Computed values

r2SCAN gives Ba_Zr in monoclinic ZrO2 (net magnetization 2 μB (q = +2), 1 μB (q = +1)) (remark: the same atoms are lower as another defect; one charge would lose its carrier to a band; from an extrapolated curve; such values missed their lab check) a Franck–Condon shift dFC in charge state +2, from the geometry of charge state +1 of 0.76 eV and a Huang–Rhys factor on the q = +2 potential energy surface, starting from the q = +1 structure of 21.

DD-r2SCAN gives Au_Al in AlN (net magnetization 2 μB (q = 0), 1 μB (q = -1)) (remark: such values missed their lab check) a Franck–Condon shift dFC in charge state 0, from the geometry of charge state -1 of 0.55 eV, a Huang–Rhys factor on the q = 0 potential energy surface, starting from the q = -1 structure of 15, an effective mode energy in charge state 0, one-dimensional 0/-1 configuration coordinate of 27 meV, a Franck–Condon shift dFC in charge state -1, from the geometry of charge state 0 of 0.58 eV, a Huang–Rhys factor on the q = -1 potential energy surface, starting from the q = 0 structure of 15 and an effective mode energy in charge state -1, one-dimensional 0/-1 configuration coordinate of 29 meV.

HISS predicts that the Lu_Hf-V_O complex in monoclinic HfO2 (P21/c) (O site surrounded by 3 Hf atoms averaging 2.08 Å away, m_tot(q = +1) = 0 μB, m_tot(q = 0) = 1 μB, q = 0 not in its ground-state configuration) (remark: such values missed their lab check) has a Franck–Condon shift dFC in charge state +1, from the geometry of charge state 0 of 1.39 eV, a Huang–Rhys factor on the q = +1 potential energy surface, starting from the q = 0 structure of 46, an effective mode energy in charge state +1, one-dimensional +1/0 configuration coordinate of 26 meV, a Franck–Condon shift dFC in charge state 0, from the geometry of charge state +1 of 1.41 eV, a Huang–Rhys factor on the q = 0 potential energy surface, starting from the q = +1 structure of 45 and an effective mode energy in charge state 0, one-dimensional +1/0 configuration coordinate of 27 meV.

DD-r2SCAN predicts that the Mg_Zn-V_O complex in ZnO (net magnetization 0 μB (q = +2), 1 μB (q = +1)) (remark: one charge is never the lowest (negative U); the pair isn't bound at some charges; such values missed their lab check) has a Franck–Condon shift dFC in charge state +2, from the geometry of charge state +1 of 1.29 eV, a Huang–Rhys factor on the q = +2 potential energy surface, starting from the q = +1 structure of 71, an effective mode energy in charge state +2, one-dimensional +2/+1 configuration coordinate of 16 meV, an effective mode energy in charge state +1, one-dimensional +2/+1 configuration coordinate of 16 meV and an emission bandwidth at 0 K for hole capture by a center of charge +1 of 0.43 eV.

DD-r2SCAN gives Pd on Cd's site in zinc-blende CdTe (F-43m) (net spin 3 μB at charge +1 and 2 μB at charge 0) (remark: such values missed their lab check) a Franck–Condon shift dFC in charge state +1, from the geometry of charge state 0 of 0.21 eV, a Huang–Rhys factor on the q = +1 potential energy surface, starting from the q = 0 structure of 28, an effective mode energy in charge state +1, one-dimensional +1/0 configuration coordinate of 6 meV, a Franck–Condon shift dFC in charge state 0, from the geometry of charge state +1 of 0.22 eV, a Huang–Rhys factor on the q = 0 potential energy surface, starting from the q = +1 structure of 28 and an effective mode energy in charge state 0, one-dimensional +1/0 configuration coordinate of 7 meV.

DD-r2SCAN gives Zr on Si's site next to interstitial O in alpha-quartz SiO2 (P3221) (net spin 2 μB at charge +2 and 1 μB at charge +1) (remark: it has rearranged away from the named sites; such values missed their lab check) a Franck–Condon shift dFC in charge state +2, from the geometry of charge state +1 of 2.74 eV and a Franck–Condon shift dFC in charge state +1, from the geometry of charge state +2 of 2.15 eV.

HSE06 predicts that C_Si in beta-Si3N4 (net magnetization 0 μB (q = 0), 1 μB (q = -1)) (remark: one charge is never the lowest (negative U); such values missed their lab check) has a Franck–Condon shift dFC in charge state 0, from the geometry of charge state -1 of 1.68 eV, a Huang–Rhys factor on the q = 0 potential energy surface, starting from the q = -1 structure of 21, an effective mode energy in charge state 0, one-dimensional 0/-1 configuration coordinate of 75 meV, an effective mode energy in charge state -1, one-dimensional 0/-1 configuration coordinate of 41 meV and an emission bandwidth at 0 K for hole capture by a center of charge -1 of 0.48 eV.

DD-r2SCAN gives the B_C-V_C complex in diamond (C) (net magnetization 1 μB (q = 0), 2 μB (q = -1)) (remark: such values missed their lab check) a Franck–Condon shift dFC in charge state 0, from the geometry of charge state -1 of 0.17 eV, a Huang–Rhys factor on the q = 0 potential energy surface, starting from the q = -1 structure of 2.5, an effective mode energy in charge state 0, one-dimensional 0/-1 configuration coordinate of 69 meV, a Franck–Condon shift dFC in charge state -1, from the geometry of charge state 0 of 0.17 eV, a Huang–Rhys factor on the q = -1 potential energy surface, starting from the q = 0 structure of 2.5 and an effective mode energy in charge state -1, one-dimensional 0/-1 configuration coordinate of 68 meV.

HSE06 gives the C_Si-Sb_Si complex in Si (net magnetization 0 μB (q = +1), 1 μB (q = 0)) (remark: the pair isn't bound at some charges; from an extrapolated curve; such values missed their lab check) a Franck–Condon shift dFC in charge state 0, from the geometry of charge state +1 of 0.24 eV and a Huang–Rhys factor on the q = 0 potential energy surface, starting from the q = +1 structure of 12.

HISS predicts that O_i in MgO (net magnetization 0 μB (q = 0), 1 μB (q = -1)) (remark: a lower electronic state was found; one charge is never the lowest (negative U); such values missed their lab check) has a Franck–Condon shift dFC in charge state 0, from the geometry of charge state -1 of 3.52 eV, a Huang–Rhys factor on the q = 0 potential energy surface, starting from the q = -1 structure of 31, an effective mode energy in charge state 0, one-dimensional 0/-1 configuration coordinate of 119 meV, an effective mode energy in charge state -1, one-dimensional 0/-1 configuration coordinate of 78 meV and an emission bandwidth at 0 K for hole capture by a center of charge -1 of 0.99 eV.

r2SCAN predicts that V_Ti in rutile TiO2 (P42/mnm) (N↑ − N↓ equivalent to 0 μB at q = -2 and 1 μB at q = -3, higher-lying local minimum at q = -3) (remark: one charge is never the lowest (negative U); one charge would lose its carrier to a band; depends on the cell's size; such values missed their lab check) has a Franck–Condon shift dFC in charge state -2, from the geometry of charge state -3 of 0.29 eV, a Huang–Rhys factor on the q = -2 potential energy surface, starting from the q = -3 structure of 3.9, an effective mode energy in charge state -2, one-dimensional -2/-3 configuration coordinate of 26 meV, a Franck–Condon shift dFC in charge state -3, from the geometry of charge state -2 of 0.29 eV, a Huang–Rhys factor on the q = -3 potential energy surface, starting from the q = -2 structure of 3.9 and an effective mode energy in charge state -3, one-dimensional -2/-3 configuration coordinate of 26 meV.

r2SCAN predicts that Fe_i in GaAs (N↑ − N↓ equivalent to 4 μB at q = +2 and 3 μB at q = +1, higher-lying local minimum at q = +1) (remark: such values missed their lab check) has a Franck–Condon shift dFC in charge state +2, from the geometry of charge state +1 of 0.14 eV, a Huang–Rhys factor on the q = +2 potential energy surface, starting from the q = +1 structure of 9.2, an effective mode energy in charge state +2, one-dimensional +2/+1 configuration coordinate of 14 meV, a Franck–Condon shift dFC in charge state +1, from the geometry of charge state +2 of 0.14 eV, a Huang–Rhys factor on the q = +1 potential energy surface, starting from the q = +2 structure of 9.0 and an effective mode energy in charge state +1, one-dimensional +2/+1 configuration coordinate of 14 meV.

HISS predicts that the V_Ge-O_i complex in zinc-blende Si0.5Ge0.5 (ordered-alloy cell, N↑ − N↓ equivalent to 1 μB with defect charge -1 and 0 μB with defect charge -2) (remark: the same atoms are lower as another defect; such values missed their lab check) has a Franck–Condon shift dFC in charge state -1, from the geometry of charge state -2 of 0.17 eV, a Huang–Rhys factor on the q = -1 potential energy surface, starting from the q = -2 structure of 11, an effective mode energy in charge state -1, one-dimensional -1/-2 configuration coordinate of 16 meV, a Franck–Condon shift dFC in charge state -2, from the geometry of charge state -1 of 0.17 eV, a Huang–Rhys factor on the q = -2 potential energy surface, starting from the q = -1 structure of 11 and an effective mode energy in charge state -2, one-dimensional -1/-2 configuration coordinate of 16 meV.

r2SCAN predicts that Se_Zn in ZnSe (net magnetization 0 μB (q = +2), 1 μB (q = +1)) (remark: a lower electronic state was found; one charge would lose its carrier to a band; such values missed their lab check) has a Franck–Condon shift dFC in charge state +2, from the geometry of charge state +1 of 0.50 eV, a Huang–Rhys factor on the q = +2 potential energy surface, starting from the q = +1 structure of 35, an effective mode energy in charge state +2, one-dimensional +2/+1 configuration coordinate of 13 meV, a Franck–Condon shift dFC in charge state +1, from the geometry of charge state +2 of 0.86 eV, a Huang–Rhys factor on the q = +1 potential energy surface, starting from the q = +2 structure of 58 and an effective mode energy in charge state +1, one-dimensional +2/+1 configuration coordinate of 14 meV.

HISS gives P_O in β-Ga2O3 (on the O site with 4 Ga neighbours at a mean 2.01 Å, and after taking an electron on the O site with 3 Ga neighbours at a mean 1.87 Å, net spin 0 μB at charge +7 and 1 μB at charge +6) (remark: it has rearranged away from the named sites; the same atoms are lower as another defect; one charge is never the lowest (negative U); an unsure charge correction; such values missed their lab check) a Franck–Condon shift dFC in charge state +7, from the geometry of charge state +6 of 2.65 eV.

HISS gives the Sc_Si-V_C complex in 4H-SiC (at the h site of C and the k site of Si, spin moment 1 μB in charge state 0 and 0 μB in charge state -1) (remark: the spin is unsure; such values missed their lab check) a Franck–Condon shift dFC in charge state 0, from the geometry of charge state -1 of 0.48 eV, a Huang–Rhys factor on the q = 0 potential energy surface, starting from the q = -1 structure of 9.0, an effective mode energy in charge state 0, one-dimensional 0/-1 configuration coordinate of 48 meV, a Franck–Condon shift dFC in charge state -1, from the geometry of charge state 0 of 0.46 eV, a Huang–Rhys factor on the q = -1 potential energy surface, starting from the q = 0 structure of 8.2 and an effective mode energy in charge state -1, one-dimensional 0/-1 configuration coordinate of 49 meV.